Computed values

Q: What does DFT-r2SCAN give for Zn on the Si site at the (011) twin boundary in MnP-type NiSi (most stable site, one solute atom per 0.66 nm²)?
A: The closest Zn-Ni separation at the solute atom is 2.38 angstrom, the closest Zn-Si separation at the solute atom is 2.61 angstrom, the net Bader charge of the Zn solute is 0.32 e and the atomic volume of the Zn solute (Voronoi) is 13.3 Å^3.